| compound | space group | case | theory | result |
|---|---|---|---|---|
| ordered W0.5Mo0.5SSe | #187 | Bi atom occupying a Mo lattice site (Bi_Mo), 1 out of 4 | optB88-vdW | substitutional energy 5.69 eV |
| InGaPAs | P3m1 | Cd substituting for In (next to 3 As and 1 P), 1 in 8 | DFT-PBEsol | lattice parameter a 4.030 Å; cell length c 13.56 Å; mean distance between the dopant and its 4 nearest neighbours 2.547 Å; change in average atomic volume -0.862 % |